Computed values

crystal; case; method; remark; result
an adlayer of atomic O on Al/Ni-terminated NiAl(110); 0.94 nm² cell; RPBE//rev-vdW-DF2; "not checked against measurements; lies above a mixture of thinner and denser layers in rev-vdW-DF2"; average formation energy per adsorbate at a coverage of 6.4 nm⁻², relative to gas-phase O2 -2.99 eV
adlayer of NbCp on Si-terminated NbSi2(10-12); surface cell area 1.53 nm²; rev-vdW-DF2; "not checked against measurements; the surface itself rearranges"; "average formation energy per adsorbate with respect to solid Nb, CH4 gas and H2 gas, 2.0 adsorbates/nm² 3.46 eV; average formation energy per adsorbate with respect to solid Nb, CH4 gas and H2 gas, 2.6 adsorbates/nm² 3.57 eV; average formation energy per adsorbate with respect to solid Nb, CH4 gas and H2 gas, 4.6 adsorbates/nm² 4.66 eV"